With DFT-r2SCAN, we obtain for ruthenium metal (space group Fm-3m, cubic) ([111] tensile test under a steady hydrostatic tensile preload of 2 GPa, otherwise free to deform, stress and strain zeroed after preloading) a lowest vibrational frequency of a small supercell strained 2.5% in tension (rigid translations removed, imaginary shown as negative) of 1.23 THz. With DFT-r2SCAN, we obtain for boron arsenide (space group F-43m, cubic) (under equibiaxial tensile strain in the (110) plane, relaxed along the normal) a lowest phonon frequency at 14% biaxial strain (small-supercell wavevectors, translational modes excluded, negative if imaginary) of 4.07 THz. With DFT-r2SCAN, we obtain for BZO (space group Pm-3m, cubic) (cubic perovskite, uniaxial tension along [100], lateral stresses relaxed) (remark: past the first instability in r2SCAN) a lowest vibrational frequency of a small supercell strained 5% in tension (rigid translations removed, imaginary shown as negative) of -3.71 THz, a lowest vibrational frequency of a small supercell strained 10% in tension (rigid translations removed, imaginary shown as negative) of -7.33 THz and a lowest vibrational frequency of a small supercell strained 17.5% in tension (rigid translations removed, imaginary shown as negative) of -9.45 THz. With DFT-r2SCAN, we obtain for silicon carbide (space group P63mc, hexagonal) (wurtzite, (10-10)[-12-10] shear, all other stress components relaxed) a lowest phonon frequency at 24.5% shear strain (small-supercell wavevectors, translational modes excluded, negative if imaginary) of 5.58 THz. With DFT-r2SCAN, we obtain for stannic oxide (space group P42/mnm, tetragonal) (rutile-type structure, uniaxial tension along [100], other stresses relaxed) a lowest vibrational frequency of a small supercell strained 15% in tension (rigid translations removed, imaginary shown as negative) of 2.47 THz and a lowest vibrational frequency of a small supercell strained 22.5% in tension (rigid translations removed, imaginary shown as negative) of 1.01 THz. Calculations on zirconium mononitride (space group Fm-3m, cubic) (compressed along the [111] axis, cell otherwise free to relax) with DFT-r2SCAN yield a frequency of the softest non-translational phonon mode in a small supercell under 18% compressive strain (negative values denote imaginary modes) of 3.07 THz. Calculations on germanium monotelluride (space group R3m, rhombohedral) (polar rhombohedral structure, in uniaxial strain normal to (0001), lateral lattice held) with DFT-r2SCAN yield a lowest vibrational frequency of a small supercell strained 13.5% in tension (rigid translations removed, imaginary shown as negative) of 0.85 THz. Calculations on iron monoaluminide (space group Pm-3m, cubic) (tensile axis ∥ [111], all other σ_ij = 0) with DFT-r2SCAN (remark: a lower, probably false magnetic state was set aside; run without spin, though a magnetic state lies lower at the highest stress; past the first instability in r2SCAN) yield a lowest vibrational frequency of a small supercell strained 17.5% in tension (rigid translations removed, imaginary shown as negative) of -1.22 THz and a lowest vibrational frequency of a small supercell strained 20% in tension (rigid translations removed, imaginary shown as negative) of -3.14 THz. Calculations on molybdenum(IV) sulfide (space group P63/mmc, hexagonal) (2H polytype, pure shear stress on the (0001) plane in the [2-1-10] direction) with r2SCAN+rVV10 yield a lowest phonon frequency at 6.1% shear strain (small-supercell wavevectors, translational modes excluded, negative if imaginary) of 0.60 THz. With DFT-PBEsol, we obtain for cobalt (space group P63/mmc, hexagonal) (pure shear stress on the (11-20) plane in the [0001] direction) a lowest phonon frequency at 10.5% shear strain (small-supercell wavevectors, translational modes excluded, negative if imaginary) of 1.90 THz.